Calculated properties

1. Cd2MgSSe2 [P-3m1]: HSE12s calculated Eg 1.3 eV
2. As₂Br₃Fe₂N₃ [P1, triclinic]: GW (G0W0 from r2SCAN) calculated Eg 1.1 eV
3. Ba₃O₉W₂ [R3̄m, rhombohedral], at 6 GPa: MGGAC calculated Eg 3.4 eV
4. Mo₂S₂Se₄W [Cm, monoclinic], -3.6% biaxial strain in the (001) plane, other dimensions held: HSE06+D3 calculated Eg 1.4 eV